DFT results

Compound & System & Functional & Remark & Result \\
\hline
amorphous ternary oxide containing indium and zinc in a mole ratio of 2 to 1 & O atom (bonded to 3 In and 1 Zn; 3.56 Å from the defect) at interstitial H (charge -1; as a hydroxyl; nearest metals Zn at 2.5 Å, Zn at 2.6 Å, In at 2.7 Å, In at 2.8 Å and In at 2.9 Å) & HSE06 on r2SCAN geometries & such values missed their lab check; a learned potential made the glass; metals trap two of the electrons, and in HSE06 such forms are almost never as stable as charge +1; includes a lasting rearrangement of the glass; the sign means little, as η is near 1 & ¹⁷O NMR quadrupolar coupling parameter C_Q -0.79 MHz \\
amorphous In-Ga-Zn-O (In:Ga:Zn = 1:4:1) & O atom (bonded to 1 In and 2 Ga; 3.20 Å from the defect) at interstitial H (charge -1; as a hydroxyl; nearest metals Ga at 2.4 Å, Ga at 2.7 Å, In at 2.8 Å, In at 3.0 Å and Ga at 3.1 Å) & DFT (r2SCAN) & such values missed their lab check; a learned potential made the glass; metals trap two of the electrons, and in HSE06 such forms are almost never as stable as charge +1 & ¹⁷O NMR quadrupolar coupling parameter C_Q 4.97 MHz; η (EFG) 0.08 \\